First-principles data

Task: estimate the PBE0-D3(BJ)//ωB97X-D3(BJ) result for the gas-phase reaction Al(CH3)3 + Si(NH2)(OSiH3)3 → Al(CH3)2(NH2) + Si(CH3)(OSiH3)3 (second reactant: a molecular model of an amino group on oxide; surface modeled: silicon oxynitride) (remark: not checked against measurements).
Answer: activation enthalpy at 298 K (from separated reactants, singlet path) 11.8 kJ/mol

Q: What does rev-vdW-DF2//ωB97M-V give for the gas-phase reaction AlH2I → AlH + HI (remark: the same calculation in ωB97M-V missed its lab check on main-group barriers; the saddle lies below the separated products)?
A: The activation enthalpy at 298 K (one step) is 207.2 kJ/mol.

Q: What does ωB97M-V//PBE0-D3(BJ) give for the gas-phase reaction SnCl3(StBu) → SnCl3(SH) + Me2C=CH2 (remark: not checked against measurements)?
A: The activation enthalpy at 298 K (one step) is 175.0 kJ/mol, the Gibbs energy of activation at 298 K and 1 bar (one step) is 169 kJ/mol, the Gibbs energy of activation at 500 K and 1 bar (one step) is 166 kJ/mol and the Gibbs energy of activation at 700 K and 1 bar (one step) is 163 kJ/mol.

Q: What does PBE0-D3(BJ) give for the gas-phase reaction W(NEt2)6 → W(NHEt)(NEt2)5 + C2H4 (remark: not checked against measurements)?
A: The activation enthalpy at 298 K (one step) is 268.4 kJ/mol and the activation entropy at 298 K and 1 bar (one step) is -5 J/(mol K).

Task: estimate the r2SCAN-D4//ωB97M-V result for the gas-phase reaction W(OtBu)6 → W(OH)(OtBu)5 + Me2C=CH2 (remark: not checked against measurements).
Answer: activation enthalpy at 298 K (one step) 178.6 kJ/mol

Task: estimate the r2SCAN-D4//ωB97X-D3(BJ) result for the gas-phase abstraction Ru(cymene)(tmm) + H → Ru(cyclo[C(CH(CH2)(CH3))CHCHC(CH3)CHCH])(tmm) + H2 (cymene: p-cymene, tmm: trimethylenemethane) (remark: the same calculation in ωB97M-V missed its lab check on activation energies).
Answer: activation enthalpy at 298 K (from separated reactants, doublet path) 8.1 kJ/mol

Q: What does ωB97M-V//ωB97X-D3(BJ) give for gas-phase ligand exchange between MoO2Br2 and Si2H6 to form MoH(O)2Br and SiH3SiH2Br (remark: not checked against measurements)?
A: The activation enthalpy at 298 K (from separated reactants, singlet path) is 108.7 kJ/mol.

Task: estimate the ωB97M(2)//PBE0-D3(BJ) result for the gas-phase reaction VOCl3 + H2O → VOCl2(OH) + HCl (remark: not checked against measurements; the barrier from the reactants' complex may be much higher).
Answer: activation enthalpy at 298 K (one step, from separated reactants) 61.1 kJ/mol

Task: estimate the r2SCAN-D4//ωB97X-D3(BJ) result for the gas-phase reaction Hf(CH3)2Cp2 + Si(OH)(NH2)3 → Hf(OSi(NH2)3)(CH3)Cp2 + CH4 (second reactant: a molecular model of a silanol on nitride; surface modeled: silicon nitride) (remark: not checked against measurements).
Answer: activation enthalpy at 298 K (from separated reactants, singlet path) 0.8 kJ/mol

Task: estimate the RPBE//PBE0-D3(BJ) result for the gas-phase reaction Al(CH3CH(CH2)CH3)2(Me-amd) → Al(CH3CH(CH2)CH3)(Me-amd)(CH3) + CH3CHCH2 (Me-amd: N,N'-dimethylacetamidinate) (remark: the same calculation in ωB97M-V missed its lab check on main-group barriers).
Answer: activation enthalpy at 298 K (one step) 200.5 kJ/mol

Task: estimate the r2SCAN-D4//ωB97X-D3(BJ) result for the gas-phase reaction Si(CH3)3(OCH3) + SiH3NHSiH3 → Si(CH3)3(N(SiH3)2) + CH3OH (second reactant: a molecular model of an imide bridge; surface modeled: silicon nitride) (remark: not checked against measurements).
Answer: activation enthalpy at 298 K (from separated reactants, singlet path) 149.1 kJ/mol

Q: What does rev-vdW-DF2//PBE0-D3(BJ) give for the gas-phase reaction SiH3I → SiH2 + HI (remark: the same calculation in ωB97M-V missed its lab check on main-group barriers; the saddle lies below the separated products)?
A: The activation enthalpy at 298 K (one step) is 261.7 kJ/mol.

Q: What does RPBE//ωB97M-V give for the gas-phase reaction AlH2(hfac) → Al(hfac) + H2 (hfac: hexafluoroacetylacetonate) (remark: the same calculation in ωB97M-V missed its lab check on main-group barriers)?
A: The activation enthalpy at 298 K (one step) is 285.9 kJ/mol.

Task: estimate the ωB97M-V//PBE0-D3(BJ) result for the gas-phase reaction AsH2(iBu) → AsH3 + Me2C=CH2 (remark: not checked against measurements).
Answer: activation enthalpy at 298 K (one step) 269.6 kJ/mol, Gibbs energy of activation at 298 K and 1 bar (one step) 270 kJ/mol, Gibbs energy of activation at 500 K and 1 bar (one step) 269 kJ/mol and Gibbs energy of activation at 700 K and 1 bar (one step) 268 kJ/mol

Task: estimate the ωB97M-V//ωB97X-D3(BJ) (ωB97X-V for some structures) result for the gas-phase reaction Ru(cymene) + Si(OH)4 → RuH(OSi(OH)3)(cymene) (second reactant: a molecular model of a silanol, in a model with no Si-H; surface modeled: silica; cymene: p-cymene) (remark: not checked against measurements; another of the model's groups binds in the highest saddle, which may lie too low).
Answer: activation enthalpy at 298 K (from separated reactants, singlet path) -32.9 kJ/mol

Task: estimate the r2SCAN-D4//ωB97X-D3(BJ) result for the vapor-phase oxidative addition (OA) step Ni(CO)3 + SiH2Cl2 → Ni(SiH2Cl)Cl(CO)3 (remark: the same calculation in ωB97M-V missed its lab check on activation energies).
Answer: activation enthalpy at 298 K (from separated reactants, singlet path) 92.5 kJ/mol

Task: estimate the PBE0-D3(BJ)//ωB97X-D3(BJ) result for the vapor-phase oxidative addition (OA) step RhCl3 + HCl → RhHCl4 (remark: the same calculation in ωB97M-V missed its lab check on activation energies; a ground state's spin is unsure).
Answer: activation enthalpy at 298 K (from separated reactants, triplet path) 78.0 kJ/mol

Q: What does ωB97M(2)//PBE0-D3(BJ) give for the gas-phase reaction SiH3(NEt2) → SiH4 + EtN=CHMe (remark: not checked against measurements)?
A: The activation enthalpy at 298 K (one step) is 303.5 kJ/mol.

Task: estimate the ωB97M-V//ωB97X-D3(BJ) result for the gas-phase abstraction Ru(C2H5)Cp(CO)2 + NH2 → Ru(CH3CH)Cp(CO)2 + NH3 (remark: this method missed its lab check on activation energies).
Answer: activation enthalpy at 298 K (from separated reactants, doublet path) 8.3 kJ/mol

Task: estimate the ωB97M-V//PBE0-D3(BJ) result for the gas-phase reaction CuCp2 + H2O → CuCp(OH) + CpH (remark: not checked against measurements; the saddle lies below the separated products; the barrier from the reactants' complex may be much higher).
Answer: activation enthalpy at 298 K (one step, from separated reactants) 44.2 kJ/mol, Gibbs energy of activation at 298 K and 1 bar (one step, from separated reactants) 91 kJ/mol, Gibbs energy of activation at 500 K and 1 bar (one step, from separated reactants) 123 kJ/mol and Gibbs energy of activation at 700 K and 1 bar (one step, from separated reactants) 154 kJ/mol

Q: What does PW6B95-D3(BJ)//ωB97X-D3(BJ) give for the gas-phase reaction Hf(CH3O)(MeCp)2(CH3) + C6H5OH → Hf(OC6H5)(CH3O)(MeCp)(CH3) + MeCpH (second reactant: a molecular model of a phenolic hydroxyl; surface modeled: an oxidised carbon mask, or a resist; MeCpH: 1-methylcyclopentadiene) (remark: not checked against measurements; part of the path wasn't followed, so the barrier may be higher)?
A: The activation enthalpy at 298 K (from separated reactants, singlet path) is 60.8 kJ/mol.

Task: estimate the ωB97M-V//PBE0-D3(BJ) result for the gas-phase reaction Si(NMe2)3(OiPr) → Si(NMe2)3(OH) + propene (remark: not checked against measurements).
Answer: activation enthalpy at 298 K (one step) 258.2 kJ/mol, Gibbs energy of activation at 298 K and 1 bar (one step) 256 kJ/mol, Gibbs energy of activation at 500 K and 1 bar (one step) 255 kJ/mol and Gibbs energy of activation at 700 K and 1 bar (one step) 253 kJ/mol

Task: estimate the ωB97M-V//ωB97X-D3(BJ) result for the gas-phase reaction Si(CH3)2(N(CH3)2)2 + C6H5OH → Si(CH3)2(OC6H5)(N(CH3)2) + HN(CH3)2 (second reactant: a molecular model of a phenolic hydroxyl; surface modeled: an oxidised carbon mask, or a resist) (remark: not checked against measurements; part of the path wasn't followed, so the barrier may be higher).
Answer: activation enthalpy at 298 K (from separated reactants, singlet path) 44.3 kJ/mol

Q: What does PBE0-D3(BJ)//ωB97X-D3(BJ) give for the gas-phase ligand exchange Ti(N(CH3)2)4 + Al(CH3)3 → Ti(N(CH3)2)3(CH3) + Al(N(CH3)2)(CH3)2 (remark: not checked against measurements; the saddle lies below the separated products)?
A: The activation enthalpy at 298 K (from separated reactants, singlet path) is 0.4 kJ/mol.